DFT results

Formula & Symmetry & Functional & Enthalpy of formation [eV atom⁻¹] \\
\hline
Rb2VCl4 & #139 & r²SCAN+U & -1.99 \\
YCrCl6 & R3 & r²SCAN+rVV10 & -2.12 \\
NaH2BCO5 & #4 & r²SCAN+rVV10 & -1.77 \\
Rb3Cu2Sn2Cl13 & #25 & r²SCAN+rVV10 & -1.49 \\
Rb2NaGdCl6 & I4/m & r²SCAN+rVV10 & -2.47 \\
MgIrGa & #43 & r²SCAN & -0.46 \\
Fe2AuF3 & #119 & r²SCAN+U & -1.51 \\
Pr4Al3Si5 & #25 & r²SCAN & -0.71 \\
LiAgGa2Te4 & #82 & r²SCAN+rVV10 & -0.51 \\
CrWO4 & #12 & GGA-PBE & -2.04 \\
As5N2S8Cl5 & #1 & r²SCAN+D4 & -0.17 \\
CsVF3 & #166 & r²SCAN+rVV10 & -3.12 \\